Calculated properties

r2SCAN+rVV10 run on PuCuCsS3 in Cmcm finished: sizes of spin moments (with spin-orbit coupling, Pu) = 3.89 μB, net spin moment (with spin-orbit coupling) = 3.86 μB per formula unit
r²SCAN run on La6ZnGa3 in P21/m finished: mean Bader basin volume (La) = 26.9 Å³, mean Bader basin volume (Zn) = 30.2 Å³, mean Bader basin volume (Ga) = 30.7 Å³